First-principles data

Formula & Space group & Theory & Reflectance (450 nm) [%] & Reflectance (550 nm) [%] & Reflectance (633 nm) [%] & Reflectance (650 nm) [%] \\
\hline
half-Heusler MnCoSb & #216 & r2SCAN meta-GGA & 45 & 48 & 46 & 46 \\